Computed values

Compound	Symmetry	System	Theory	Remark	Result
α-quartz SiO2	P3221	Ge on Si's site next to Mg on Si's site, charge -1, spin 1/2, about C1 symmetry	r2SCAN on HSE06 geometries	HSE06, which gave the structure, may spread the hole too far	total spin population on the Ge atoms -0.01 electrons; total spin population on the Mg atoms -0.01 electrons; total spin population on the O atoms 1.02 electrons; total spin population on the Si atoms 0.00 electrons
HfZrO4	Pc	N–Y complex (N_O–Y_Hf), an ordered alloy, in its lowest form at each charge	HSE06	not checked against measurements	lowest of the three principal elastic dipole components, charge +2, Fermi level pinned to the VBM (positive = lattice dilation) 9.4 eV; intermediate principal double-force moment of the defect (elastic dipole, positive = expansive), charge +2, Fermi level at the top of the valence band 19.6 eV; largest eigenvalue of the defect force-dipole tensor at charge +2, with the Fermi level at the valence band edge (positive when the defect expands the lattice) 20.6 eV
HF2⁻-induced splitting of Ge(OH)-OGeOH (GeO model cluster) at its Ge–O bond under aqueous conditions	-	3 further explicit waters, etchant at 1 mol/L, associative path	r2SCAN-D4/SMD//B3LYP-D4	this method missed its lab check; no saddle was found, so a constrained structure stands in for it; in ωB97M-V/SMD it lies below a neighboring minimum, so is no barrier from that side	G_rel of the Ge–F bond-forming, H-transfer transition state TS1 (25 °C, zero at separated reactants) 19.1 kJ/mol
InGaZnO4	P2/m	F on O's site next to Li on Zn's site, with its cations ordered, on the O site with 3 In + 1 Zn neighbours at a mean 2.12 Å, net spin 2 μB at charge +2 and 1 μB at charge +1	HISS	-	ΔQ (+2/+1) 2.97 amu^½ Å; max. atomic displacement, +2/+1 0.16 Å
initially bare β-Si3N4(10-10) surface after substitution of 3 Br for each of 4.5 N atoms per nm²	-	removal of one surface atom as SiBr4(g), 1.32 nm² cell	rev-vdW-DF2//r2SCAN+rVV10	not checked against measurements; a rebuilt layer, which a real surface needn't reach; an upper bound	ΔE_removal at the most favorable site found, with any ligands drawn from the surface 3.75 eV
hexagonal La2O3(0001) hydroxylated to 10.0 OH groups per nm²	-	band of the bend of OH bonded to three La (mixed with the antisymmetric La-O stretch of OH bonded to three La; the 6th highest in wavenumber of 6 such; 6 modes per cell), 1.2 nm² cell	PBEsol	not checked against measurements; one of several forms of this termination	integrated IR absorption intensity per cell, polarised along the surface normal 15 km/mol
Al(CH3)2Cl* on Al/Ir-terminated IrAl(110) precovered with 2.9 PF3/nm²	-	1.02 nm² cell	rev-vdW-DF2	this method missed its lab check on clean surfaces; a bond is so stretched that an adsorbate may be little more than its pieces; it may split as it lands	E_ads (negative if bound) -1.66 eV; adsorption energy relative to that on the clean surface (positive = destabilized) 0.27 eV
gallium zinc oxide (amorphous, 1 Ga per 1 Zn)	-	Ga atom (bonded to 4 O; 3.96 Å from the defect) at interstitial H (charge -1; as H on metal; nearest metals Zn at 1.6 Å, Zn at 2.2 Å, Zn at 2.4 Å, Zn at 2.8 Å and Ga at 2.8 Å)	LAK on r2SCAN geometries	such values missed their lab check; a learned potential made the glass; usually not the lowest form at this charge; includes a lasting rearrangement of the glass; the sign means little, as η is near 1	nuclear quadrupole coupling constant C_Q of ⁷¹Ga 19.4 MHz
interstitially incorporated Be in amorphous NbN	-	relaxed from the largest voids, mean over sites	r²SCAN	a learned potential made the glass	Be magnetic moment at the saddle point of the easiest hop 0 Bohr magnetons; nearest-neighbour distance of Be at the saddle point of the lowest-barrier hop 1.62 Å
CoI* -> Co* + I* on Co/Si-terminated CoSi2 (110)	-	-	harmonic transition-state theory on RPBE//rev-vdW-DF2	-	log10(k_1/s⁻¹), forward step, T = 200 °C 9.6; log10(k_1/s⁻¹), forward step, T = 300 °C 10.0; log10(k_1/s⁻¹), forward step, T = 400 °C 10.3; base-10 logarithm of the per-site reverse rate constant in s⁻¹ at 300 °C and unit coverages 8.5
gaseous NbOF	-	name: fluorooxoniobium	binary-encounter-Bethe (BEB) theory on G0W0 levels//ωB97X-D3(BJ)	not checked against measurements	total electron-impact ionization cross section Q_ion(50 eV) 7.37 Å²; total electron-impact ionization cross section Q_ion(70 eV) 7.98 Å²; total electron-impact ionization cross section Q_ion(100 eV) 8.01 Å²; total electron-impact ionization cross section Q_ion(200 eV) 6.76 Å²; total electron-impact ionization cross section Q_ion(500 eV) 4.19 Å²; total electron-impact ionization cross section Q_ion(1000 eV) 2.60 Å²
rutile SnO2	-	Re-on-Sn substitution, net spin 2 μB at charge +1 and 3 μB at charge 0	HISS	this method missed its lab check	(+1/0) donor level above the valence band 2.84 eV; (+1/0) donor level below the conduction band 1.21 eV
Al8SbAs7	F-43m	interstitial Au, an ordered alloy, with the pure elements as reservoirs	HSE06	a lower state may be missing; not checked against measurements	defect formation energy at mid-gap 1.88 eV; stable charge state q at midgap E_F 1 e; energy of formation for net charge +1 with the electron chemical potential at the VBM 1.05 eV; energy of formation for net charge -1 with the electron chemical potential at the VBM 3.68 eV
AuAl2	Fm-3m	dissolved Ni, rich limits set by the pure elements or spontaneous vacancies, ignoring other compounds	PBEsol on r2SCAN geometries	the same calculation in r2SCAN missed its lab check; this route is in doubt	equilibrium activation energy Q for diffusion via Al vacancies in the Au-rich limit, measured from its lowest-energy site 2.46 eV; Al-rich equilibrium activation enthalpy of diffusion via V_Al, with its most stable site as the zero of energy 5.18 eV
scission of surface-bound Zn(C2H5)2 into surface-bound Zn(C2H5) and C2H5 on Mo(110) predosed with Cl to 8.0 atoms/nm²	-	1.12 nm² cell	harmonic transition-state theory on optB88-vdW//rev-vdW-DF2	the same calculation in rev-vdW-DF2 missed its lab check on clean surfaces' barriers; the layer rearranges into a higher form than its reference, and a lower one may exist; the saddle has no imaginary mode on a rigid slab; may be too fast, as any rise to the separated fragments isn't counted	log10(k_1/s⁻¹), forward step, T = 200 °C 10.3; log10(k_1/s⁻¹), forward step, T = 300 °C 10.8; log10(k_1/s⁻¹), forward step, T = 400 °C 11.2
heavily doped AlAs (F-43m) with 1.56% substitution of As by Ge ([Ge] = 3.4×10²⁰ cm⁻³)	-	periodic array of neutral dopants, at the undoped r2SCAN lattice, no spin-orbit coupling	TASK on r2SCAN geometries	not checked against measurements; its carriers are neither clearly free nor bound	net magnetic moment per dopant 0.44 Bohr magnetons; Ge local moment 0.06 Bohr magnetons; magnetic moment on the ligands of Ge 0.03 Bohr magnetons
(-111)-oriented monoclinic ZrO2 after surface hydroxylation (4.5 × 10¹⁴ OH/cm² in bridging sites)	-	C atom (bonded to 2 H, C and Al; C-C 1.54 Å, C-Al 1.98 Å) of intact adsorbed AlEt3, coverage 0.75 per nm²	r2SCAN+rVV10	a bond of the surface opens	bond distance R(C–H) 1.10 Å; vertical position with respect to the top non-H surface atom prior to adsorption 3.7 Å
interstitially incorporated Mo in amorphous GeSe2	-	charge 0, mean over cells	DD-PBE0 on r2SCAN geometries	not checked against measurements; a learned potential made the glass; an electronic state is unsure; the guest binds to a flaw of the glass in some cells; a lower path may be missing	E_m for migration 10 Å away from the lowest-energy site 2.63 eV
GaN (wurtzite), Zn content 16.7% and Zr content 16.7% of cation sites	-	(0001) film at 0% biaxial strain, one quasi-random Ga32Zn8Zr8N48 cell, uniform polarization reversal through the layered hexagonal structure	LDA	not checked against measurements	energy barrier for polarization reversal 358.4 meV per formula unit; energy of the switched state referenced to the as-built state, dopants staying on the same sites -4.7 meV per formula unit; c-axis spontaneous polarization, half the polarization change on switching 123.2 μC/cm2
α-Al2O3(0001) with a hydroxylated surface: terminal OH 5.1 nm⁻², bridging OH 5.1 nm⁻²	-	reaction O-H* + SiH(NMe2)3 → O-SiH(NMe2)2* + HNMe2 (first ligand exchange), 1.37 nm² cell	ωB97M-V//r2SCAN+rVV10	r2SCAN+rVV10 missed its lab check on barriers; a lower path may exist	E_a from the adsorbed state 1.09 eV; TS energy vs. separated reactants 0.02 eV; reverse barrier from the adsorbed products 1.61 eV; max(E_j − E_i) over all states i and later states j of the reaction path, including the desorbed state 1.09 eV
Si–N bond cleavage in the silicon oxynitride cluster model Si(OSiH3)(NH2)2-NHSiH3 by H3PO4 together with H3O⁺ in aqueous solution	-	3 further explicit waters, etchant at 1 mol/L, its parts already together, associative path	ωB97M-V/SMD//B3LYP-D4	this method missed its lab check; probably overstates the barrier, as another protonated group would leave first; ωB97M-V's Si-N barriers are far below those from measured etch rates	gas-phase electronic energy term in the Gibbs free energy barrier ΔG‡ at 25 °C 130.6 kJ/mol; solvation contribution to the Gibbs free energy of activation (implicit solvent, 25 °C) -105.1 kJ/mol; zero-point component ΔE_ZPE of the Gibbs activation energy at 25 °C 6.8 kJ/mol; thermal enthalpy part of the Gibbs energy barrier at 25 °C -4.3 kJ/mol; entropy correction (-TΔS) to the Gibbs activation energy at 25 °C 9.2 kJ/mol
AlN(10-10) (clean surface)	-	C atom (bonded to O and Mo, and to N of the surface; C-O 1.29 Å, C-Mo 2.20 Å, C-surface N 1.44 Å) of intact adsorbed Mo(CO)6, coverage 1.08 per nm²	r2SCAN on r2SCAN+rVV10 geometries	a bond of the surface opens	ground-state Bader charge of C 0.95 e
gaseous SiH2(iPr)	-	name: dihydrido(isopropyl)silicon	G0W0@ωB97X-D3(BJ)//ωB97X-D3(BJ)	not checked against measurements	negative of the energy of occupied level 13 relative to vacuum, counted from the highest, degenerate levels grouped 19.6 eV; negative of the energy of occupied level 14 relative to vacuum, counted from the highest, degenerate levels grouped 19.7 eV; negative of the energy of occupied level 15 relative to vacuum, counted from the highest, degenerate levels grouped 22.5 eV; negative of the energy of occupied level 16 relative to vacuum, counted from the highest, degenerate levels grouped 25.0 eV
wurtzite GaN	P63mc	Mn on Ga's site next to Sn on Ga's site, net spin 4 μB at charge +1 and 5 μB at charge 0	HISS + one-dimensional multiphonon theory with HSE06 coupling	such values missed their lab check badly, and real capture can be far faster	hole trapping cross-section at room temperature, direct multiphonon mechanism, trap charge 0 before capture 6.7e-17 cm²
the second intermediate in the aqueous cleavage of the Si-Si bond of Si(OH)F-Si on an edge of a ten-atom cage cut from silicon and capped with H, as on a (100) face (a cluster model of silicon) by water (helped by NH3)	-	3 further explicit waters, etchant at 1 mol/L, associative path; at this point: with the bond broken and a new group on the center	B3LYP-D4/C-PCM	-	Si-Si bond distance (bond to the leaving group) 4.119 Å
Ti2N	P4_2/mnm	vacancy-mediated vanadium diffusion, on Ti's site, paired with a vacancy of Ti	PBEsol on r2SCAN geometries	the same calculation in r2SCAN missed its lab check	E_a for diffusion at constant c_v 2.77 eV
second transition state of water-phase Si-N scission in the silicon nitride model SiF3-NHSiF3 by F⁻	-	3 further explicit waters, etchant at 1 mol/L, associative path; at this point: Si-O forms	ωB97M-V/SMD//B3LYP-D4	-	WBI of the Si–N bond to the leaving group 0.67; intrinsic atomic orbital (IAO) charge on the Si center 2.00 e; IAO charge on the leaving N -1.22 e; Si-O Wiberg bond order (forming bond) 0.09
solid Cr(py)(CO)3	-	molecular crystal, space group P21/c, 4 formula units per primitive cell	rev-vdW-DF2	this method missed its lab check on differences between like compounds	ΔZPE of sublimation -4.7 kJ/mol
gaseous Ni(C2H4)(CO)	-	name: carbonyl(ethylene)nickel	binary-encounter-Bethe (BEB) theory on G0W0 levels//ωB97X-D3(BJ)	not checked against measurements	maximum total ionisation cross section by electron impact 13.7 Å²; electron energy at the peak of the ionisation cross section 91 eV
bare Si(100), with buckled dimers (p(2×2))	-	N atom (in C8H21N2Si; bonded to H, C and Si, and to Si of the surface) of reacted SiH2(NHtBu)2 (split into C8H21N2Si (on Si) and H (on Si)), coverage 0.42 per nm²	r2SCAN on r2SCAN+rVV10 geometries	other products may be lower	ground-state Bader charge of N -1.66 e; net Bader charge of the core-ionized nitrogen atom, core-hole charge included -1.47 e; Bader electrons gained by the adsorbate upon core-hole creation (overestimates the charge transfer) 0.47
PtAl2	Fm-3m	fluorite-type structure, in uniaxial strain normal to (110), lateral lattice held	r²SCAN	past the first instability in r2SCAN	in-plane normal stress along [001] at maximum stress (tension positive) 10.3 GPa; normal stress σ acting in the plane at 90° to [001], at the highest point of the stress-strain curve (σ > 0 in tension) 9.94 GPa; shortest interatomic distance d(Pt–Al) at the highest stress for pairs that were neighbours before straining 2.58 Å; max. Pt-Al interatomic distance at max. stress (zero-strain neighbor list) 2.95 Å; smallest aluminum–aluminum separation at maximum stress between atoms that were neighbours at zero strain 2.86 Å; max. Al-Al interatomic distance at max. stress (zero-strain neighbor list) 3.32 Å
indium gallium oxide (amorphous, 3 In per 1 Ga)	-	In atom (bonded to 7 O at 2.15 to 2.46 Å), defect-free, quenched sample 7	HSE06 on r2SCAN geometries	such values missed their lab check, which had only other elements; a learned potential made the glass	C_Q(¹¹⁵In) 156 MHz